Simulation summary

Hf$_{3}$ZrS$_{8}$, Se atom occupying a S lattice site (next to 2 Hf and 1 Zr) in a sheet, 1 of 24 replaced / N12-SX / electron affinity: 4.85 eV
SrAg2S2 (P-3m1), (0001) surface, 6.9 Å film / HLE17 / electron affinity: 3.62 eV
Zn$_{4}$STe$_{3}$ (I$\bar{4}$2m, no. 121), (100) facet, slab thickness = 5.9 Å / HSE06 / electron affinity: 3.86 eV
MgPbS$_{2}$ (R$\bar{3}$m, no. 166), (11$\bar{2}$0) facet, slab thickness = 9.7 Å / HSE06 / electron affinity: 3.31 eV
MgTeMoO6, Ta substituting for Mo in a sheet, 1 in 4 / PBEsol (remark: doubtful) / electron affinity: 7.65 eV
PbCuF4 (C2/m), (010) surface, 5.7 Å film / LDA+U (remark: doubtful: the cells may differ in a second way, such as a distortion that only some of them made, so their differences needn't come from the stated change) / electron affinity: 5.62 eV
AlAsO$_{4}$ (P2$_{1}$, no. 4), (100) facet, slab thickness = 8.9 Å / HISS (remark: doubtful: a missing or small moment may come from starting with too little spin, or none) / electron affinity: 7.67 eV
alpha-cristobalite SiO$_{2}$ (P4$_{1}$2$_{1}$2, no. 92), (001) facet, slab thickness = 7.0 Å / r²SCAN / electron affinity: 4.11 eV; vs experiment: SiO2 (phase not stated): electron affinity 0.9 eV
WMoS$_{3}$Se, neutral S vacancy (site 3 of 3) in a sheet, supercell of 36 atoms / HSE12 (remark: doubtful) / electron affinity: 4.43 eV
B1 SrS, (110) facet, slab thickness = 4.2 Å / MS2 / electron affinity: 1.66 eV
HfPtSe$_{2}$Te$_{2}$ (Cm, no. 8), two-dimensional structure, thickness of 2 layers / r2SCAN+D3(BJ)-ATM (remark: doubtful) / electron affinity: 4.90 eV
Hf$_{2}$S$_{3}$Se, two-dimensional structure / PBEsol / electron affinity: 5.27 eV